First-principles data

We ran r2SCAN on Al7TiTa16O48 (space group Fmm2) and found that its E_f is -3.06 eV per atom.

When monoclinic Os1 Rh3 W2 (space group P2/c) is calculated with r2SCAN, the E_f is -0.18 eV per atom.

We ran HSEsol on orthorhombic Ba4 I5 Sb1 (space group Immm) and found that its E_f is -1.85 eV per atom.

When AuTaO4 (space group P2/c) is calculated with r2SCAN, the E_f is -1.77 eV per atom.

When monoclinic Bi1 C2 In1 Zr3 (space group P2_1/m) is calculated with r2SCAN, the E_f is -0.77 eV per atom.

We ran rev-vdW-DF2 on monoclinic Sc1 Se3 (space group P2_1/m) and found that its E_f is -0.99 eV per atom.

When orthorhombic O8 Sn3 Zr1 (space group Pmn2_1) is calculated with r2SCAN, the E_f is -2.32 eV per atom.

When hexagonal Hf2 K1 N3 (space group P6_3/mmc) is calculated with r2SCAN, the E_f is -1.61 eV per atom.

We ran r2SCAN on monoclinic K2 Nb1 O6 Ta1 (space group Cm) and found that its E_f is -2.85 eV per atom.

When triclinic Ag15 B1 C1 Cd8 Ge8 Se31 (space group P1) is calculated with HSEsol, the E_f is -0.31 eV per atom.

We ran r2SCAN on Na3HI2 (space group Cmcm) and found that its E_f is -1.05 eV per atom.

When Ag2AuSb (space group Cmcm) is calculated with r2SCAN, the E_f is 0.04 eV per atom.

We ran r2SCAN on CsTl2Bi2Ta3O12 (space group R-3m) and found that its E_f is -2.20 eV per atom.

When orthorhombic Cs2 Ge4 Ni1 Pt3 (space group C222) is calculated with r2SCAN, the E_f is -0.42 eV per atom.

We ran r²SCAN+rVV10 on Na4CuAgSb2 (space group Pmma) and found that its E_f is -0.39 eV per atom.

When cubic Al1 F6 Sc1 (space group Fm-3m) is calculated with PBE0, the E_f is -3.98 eV per atom.

When tetragonal C1 Cs2 Hf2 P2 (space group I4/mmm) is calculated with r²SCAN+rVV10, the E_f is -0.78 eV per atom.

When orthorhombic Ca7 Hg1 O16 Sr8 (space group Fmmm) is calculated with r²SCAN0, the E_f is -2.85 eV per atom.

When tetragonal As2 Ru2 Sr1 (space group I4/mmm) is calculated with HSE06, the E_f is -0.81 eV per atom.

When rhombohedral I4 La4 S1 Se1 (space group R-3m) is calculated with optB86b-vdW, the E_f is -1.78 eV per atom.

When tetragonal Pd7 Tl1 (space group P4/mmm) is calculated with r2SCAN, the E_f is -0.11 eV per atom.

We ran r2SCAN on monoclinic cesium aluminate (CsAlO2) (space group C2/c) and found that its E_f is -2.64 eV per atom.

When triclinic Fe1 P4 Si6 (space group P1) is calculated with r2SCAN, the E_f is -0.10 eV per atom.

When cubic In1 O6 Pa1 Ra2 (space group Fm-3m) is calculated with r2SCAN, the E_f is -3.09 eV per atom.